Simulation summary

compound, case, functional, remark, lowest eigenvalue of the elastic dipole tensor in charge state 0 (positive for lattice expansion) [eV], second-largest principal component of the elastic dipole tensor for charge state 0 (positive if the defect expands the lattice) [eV], "elastic dipole tensor, max. principal value (q = 0, > 0 for expansion) [eV]"
sinoite (Si2N2O), "carbon substituting for nitrogen paired with carbon substituting for nitrogen (C_N–C_N), lowest-energy configuration for each charge state", r2SCAN, the supercell may bias an open shell's anisotropy; not checked against measurements, 4.7, 6.6, 12.1